DFT results

compound	symmetry	theory	remark	electronic part of the thermal conductivity at room temperature derived from the electrical resistivity via the W–F law [W/mK]	Debye velocity v_D [km s⁻¹]	maximum sound velocity over all directions [km s⁻¹]	minimum acoustic velocity v_min over all propagation directions [km s⁻¹]	polycrystalline acoustic impedance [MRayl]	Cahill's glass limit of the phonon thermal conductivity at room temperature [W/mK]
tetragonal BaAuPb3	I4mm	DFT-r2SCAN	metallic, and in good metals electrons carry most of the heat	24.00	1.11	2.52	0.72	24.1	0.24